Simulation summary

CrFeO3 (space group R-3), -1.2% uniaxial strain along [0001]
functional: DFT-PBE
mean lateral strain ε_lat: 0.339 %

Ag3Cu3N2 (space group P-4m2), +0.75% uniaxial strain along [110]
functional: DFT-PBE
mean lateral strain ε_lat: -0.311 %

CuPt-ordered InGaSb2 (space group R3m), -1% uniaxial strain along [0001]
functional: DFT-PBE
mean lateral strain ε_lat: 0.222 %

ZnTlGaO4 (space group R3m), +1% uniaxial strain along [11-20]
functional: DFT-PBE
mean lateral strain ε_lat: -0.355 %

InGa2AlSb4 (space group R3m), -3% uniaxial strain along [0001]
functional: DFT-r2SCAN
mean lateral strain ε_lat: 0.666 %

YNi4B (space group P6/mmm), -1.5% uniaxial strain along [11-20]
functional: DFT-PBEsol
mean lateral strain ε_lat: 0.411 %

AuCu2 (space group P-3m1), -3% uniaxial strain along [0001]
functional: DFT (LDA)
mean lateral strain ε_lat: 1.045 %

YGa2 (space group P6/mmm), +1.5% uniaxial strain along [0001]
functional: DFT-r2SCAN
mean lateral strain ε_lat: -0.160 %